- Cu2C3S3 (#2), beryllium dopant on a sulfur site (Be_{S}) (site 1 of 3), 1 of 12 replaced: r²SCAN+SOC (remark: doubtful: it includes the strain energy of another functional's geometry) substitution energy 2.02 eV
- BaCu2P2 (Cmme), As substituting for P (4-fold site), 1 in 12: vdW-DF2 (remark: doubtful: it includes the strain energy of another functional's geometry) substitution energy 0.04 eV
- copper aluminum ditelluride (#122), tantalum dopant on an aluminum site (Ta_{Al}), 1 of 8 replaced: r²SCAN substitution energy 2.44 eV
- zinc-blende mercury selenide (#216), phosphorus dopant on a mercury site (P_{Hg}), 1 of 16 replaced: mBEEF (remark: doubtful: it includes the strain energy of another functional's geometry) substitution energy 2.73 eV
- Y2C3N6 (#167), titanium dopant on an yttrium site (Ti_{Y}), 1 of 8 replaced: r²SCAN (remark: doubtful: the run may have ended in a false, metastable or unconverged electronic or spin state) substitution energy 2.94 eV
- HgZnC4N4S4 (P1), As substituting for S, 1 in 8: r²SCAN substitution energy 1.47 eV
- SrPdSi (#198), silver dopant on a palladium site (Ag_{Pd}), 1 of 16 replaced: r²SCAN substitution energy 1.47 eV
- GST124 (#160), zinc dopant on an antimony site (Zn_{Sb}) (site 1 of 2), 1 of 8 replaced: r²SCAN+rVV10 (remark: doubtful) substitution energy -0.23 eV
- sodium metathioborate (#167), oxygen dopant on a sulfur site (O_{S}) (2-fold site), 1 of 24 replaced: r²SCAN substitution energy -3.00 eV
- Ta6W5Al (#12), zirconium dopant on a tungsten site (Zr_{W}) (site 3 of 3), 1 of 10 replaced: HSE06 substitution energy 1.08 eV
- zinc indium selenide, lithium dopant on a zinc site (Li_{Zn}) in a sheet, 1 of 4 replaced: r²SCAN+D3(BJ) (remark: doubtful: it includes the strain energy of another functional's geometry) substitution energy 0.44 eV
- Y3In4 (#148), zinc dopant on an indium site (Zn_{In}) (8-fold site), 1 of 16 replaced: r²SCAN+SOC substitution energy 0.31 eV
- YSb4Te7 (P-3m1), Pb substituting for Sb (3-fold site), 1 in 12: r²SCAN+rVV10 (remark: doubtful: it includes the strain energy of another functional's geometry) substitution energy -1.59 eV
- Zr5MnSb3 (P63/mcm), W substituting for Zr (8-fold site), 1 in 20: optB88-vdW (remark: doubtful: it includes the strain energy of another functional's geometry) substitution energy 2.46 eV
- HfZrAsP (#164), yttrium dopant on a hafnium site (Y_{Hf}), 1 of 8 replaced: PBEsol substitution energy -0.30 eV
- PtAu (#166), nickel dopant on a platinum site (Ni_{Pt}), 1 of 16 replaced: PBEsol substitution energy 0.27 eV
- A15 Nb3Ir, copper dopant on an iridium site (Cu_{Ir}), 1 of 8 replaced: r²SCAN substitution energy 2.30 eV
- Au5Ag5Sn2 (#12), indium dopant on a tin site (In_{Sn}), 1 of 6 replaced: AM05 (remark: doubtful: it includes the strain energy of another functional's geometry) substitution energy -0.23 eV
- TiTaW (P3m1), Mn substituting for Ta, 1 in 9: HSE06 substitution energy 1.85 eV
- Co8Si (I4/mmm), Fe substituting for Co (next to 11 Co and 1 Si), 1 in 24: GAM (remark: doubtful: it includes the strain energy of another functional's geometry) substitution energy 0.05 eV
- niobium diselenide (#194), antimony dopant on a selenium site (Sb_{Se}) (site 2 of 2), 1 of 32 replaced: PET-MAD-S 1.6 (machine-learned potential) (remark: doubtful: it includes the strain energy of another functional's geometry) substitution energy 1.89 eV
- CsRbNa2S2 (#99), lithium dopant on a sodium site (Li_{Na}), 1 of 8 replaced: r²SCAN substitution energy -0.15 eV
- V3Mo8 (#12), titanium dopant on a vanadium site (Ti_{V}) (site 2 of 2), 1 of 9 replaced: SOGGA11 (remark: doubtful: it includes the strain energy of another functional's geometry) substitution energy -0.07 eV
- ZrNi2Si2 (I4/mmm), Co substituting for Ni, 1 in 10: BLYP (remark: doubtful: it includes the strain energy of another functional's geometry) substitution energy 0.14 eV